Simulation summary

Compound & System & Theory & Solute-to-nearest-Ir distance for the Co solute [Å] & net atomic charge of the Co solute (Bader) [e] & Magnetic moment of the Co solute (Hirshfeld) [μB] & Voronoi atomic volume of segregated Co [Å³] \\
\hline
Co solute at the Σ3 (112)[1-10] STGB in fcc Ir & lowest-energy site, one solute atom per 0.72 nm² & r²SCAN & 2.67 & 0.60 & 1.95 & 13.9 \\